{"compound": "SiSe2 (silicon(IV) selenide)", "space_group": "#137", "system": "temperature: 300, carriers: holes, doping: 19", "method": "strained cells' stresses (r2SCAN+rVV10)", "longitudinal modulus, as AMSET was given it [GPa]": 56}
{"compound": "Ba6Bi3O2", "space_group": "#139", "method": "r2SCAN+rVV10", "bulk modulus [GPa]": 35}
{"compound": "Ca2ZrO4", "space_group": "#91", "method": "Boltzmann equation in r2SCAN", "share of the lattice thermal conductivity that is tunnelling between modes at 300 K by the Boltzmann equation in r2SCAN [%]": 5.15, "ratio of the lattice thermal conductivity in r2SCAN at 300 K in the best direction to that in the worst": 1.11, "lattice thermal conductivity in r2SCAN at 300 K in the worst direction [W/(m K)]": 8.93, "mean width of the phonons, as a share of their frequency, in r2SCAN at 300 K [%]": 1.4, "mean lattice thermal conductivity at 300 K by the Boltzmann equation in r2SCAN [W/(m K)]": 9.26}
{"compound": "Dy3TlS", "space_group": "#62", "system": "(101)-oriented surface", "method": "r2SCAN+rVV10", "work function [eV]": 3.3}